r²SCAN+rVV10 gives a substrate-free ZrO2 film 6 cation layers thick, cut parallel to the (010) plane of the antipolar Pbca crystal (indexed in a 10.1 × 5.3 × 5.1 Å basis, double-sided H2O adsorption, 2 per side per 51 Å² cell) (remark: not checked against measurements; the bare film is only metastable; sensitive to the arrangement of H) an IE shift vs. bare film (from bulk Ev, avg. of both faces) of -1.71 eV.